Formula; Symmetry; Case; Theory; Remark; Result
ordered Cd0.75Zn0.25Te; #121; -; HSE06 with spin-orbit coupling where it matters, at 300 K; -; density of states effective mass of holes calculated with the HSE06 hybrid functional 0.69 mₑ
BaCdSn3; #107; (112) facet; DFT-r2SCAN; on the Cd side of (112), O next to Ba and Cd, H to Ba and Sn; dissociative chemisorption energy of H2O with fragments on neighbouring sites at the r²SCAN level -0.35 eV